Computed values

Q: What does DFT (r2SCAN) give for Pt₄Pd₃Nb (I4/mmm, #139)?
A: The avg. Bader vol. (Nb) is 11.5 Å^3, the avg. Bader vol. (Pd) is 14.5 Å^3 and the avg. Bader vol. (Pt) is 16.9 Å^3.